Simulation summary

- CoPt (Pm-3m, cubic): LDA enthalpy of formation 0.14 eV/atom [experiment: CoPt (P4/mmm): formation enthalpy -26.8 kJ/mol (ordered)]
- Fe6GaSb (P-6m2), spins ferromagnetic: r²SCAN (remark: doubtful: it includes the strain energy of another functional's geometry) enthalpy of formation 0.00 eV/atom
- LuNbSi2 (Pmc21): PBEsol (remark: doubtful: it includes the strain energy of another functional's geometry) enthalpy of formation -0.72 eV/atom
- Co4ZnPb (P-6m2): optB88-vdW (remark: doubtful: it includes the strain energy of another functional's geometry) enthalpy of formation 0.39 eV/atom
- Sn2GeSi (P21/m): MACE-MPA-0 (machine-learned potential) enthalpy of formation 0.09 eV/atom
- BiFe2O6Sc (R3, rhombohedral): rSCAN (remark: doubtful: it includes the strain energy of another functional's geometry) enthalpy of formation -2.12 eV/atom
- silicon dioxide (Imma, orthorhombic): MACE-MPA-0+D3(BJ) (machine-learned potential) enthalpy of formation -2.96 eV/atom [experiment: SiO2 (alpha quartz, P3121): formation enthalpy -910.7 kJ/mol (single crystal, 298.15 K)]
- AgNi2Sn (F-43m, cubic): r²SCAN (remark: doubtful: it includes the strain energy of another functional's geometry) enthalpy of formation 0.18 eV/atom
- Co2FeMnNi4 (Pmm2, orthorhombic): MACE-MPA-0 (machine-learned potential) enthalpy of formation -0.07 eV/atom
- L12 Fe3Pd, spins ferromagnetic: r²SCAN (remark: doubtful: it includes the strain energy of another functional's geometry) enthalpy of formation 0.01 eV/atom
- Ge2Mn2Nb4Si3 (Ibam, orthorhombic): PBE enthalpy of formation -0.47 eV/atom
- InSbSTe2 (R3m): PET-OMat-S (machine-learned potential) enthalpy of formation -0.05 eV/atom
- Al6AsN5 (Cm, monoclinic): PET-OMat-S (machine-learned potential) enthalpy of formation -1.06 eV/atom
- Ag3VO4 (C2/c): LDA (remark: doubtful: it includes the strain energy of another functional's geometry) enthalpy of formation -1.22 eV/atom
- Ge3C (Cm): PBE enthalpy of formation 0.53 eV/atom
- Au2In3Al (Cmmm): PET-OMat-S (machine-learned potential) enthalpy of formation -0.26 eV/atom
- AlLuO6Sc2 (P-6m2, hexagonal): SevenNet-0 (machine-learned potential) enthalpy of formation -3.35 eV/atom
- Ge2Mg3O8Zn (R-3m, rhombohedral): PBEsol enthalpy of formation -2.19 eV/atom
- Ba3Mg2Hf3As10 (Amm2): PET-OMat-S (machine-learned potential) enthalpy of formation -0.58 eV/atom
- ordered Sc0.5Al0.5N (C2/m, monoclinic): PBE enthalpy of formation -1.47 eV/atom
- HfSnSiGeTe8, sheet: revPBE (remark: doubtful: it includes the strain energy of another functional's geometry) enthalpy of formation -0.27 eV/atom
- CoMgO2 (Pmn21, orthorhombic): r²SCAN (remark: not the ground state; doubtful: it includes the strain energy of another functional's geometry) enthalpy of formation -1.96 eV/atom
- Ba2O6RuTa (Fm-3m, cubic): SevenNet-0 (machine-learned potential) enthalpy of formation -2.48 eV/atom
- ordered NiGe0.25Si0.75 (Pmc21, orthorhombic): rSCAN (remark: doubtful: it includes the strain energy of another functional's geometry) enthalpy of formation -0.41 eV/atom